Crystal & Space group & Case & Functional & Remark & Result \\
\hline
anorthite (CaAl2Si2O8) & P-1 & holes & r²SCAN with spin–orbit coupling & The holes are so heavy that they may hop rather than move in bands, which the calculation assumes & highest power factor over relaxation time (300 K) 5.0 ×10¹⁰ W/(m K² s) \\
BaAuSn2 & Cmcm & - & DFT-r2SCAN & - & quadrupole coupling size (Au) 104 MHz; highest NQR line (Au) 57.4 MHz \\
EuIr4B4 & P42/n & - & DFT-r2SCAN & - & quadrupole coupling size (Ir) 223 MHz; highest NQR line (Ir) 123 MHz \\
Ba2ZnGe2O7 & P-42_1m, tetragonal & La substituting for Ba, under the most favorable growth conditions for the defect & r²SCAN with HSE06 band edges & - & formation energy with Fermi level in mid gap -0.56 eV \\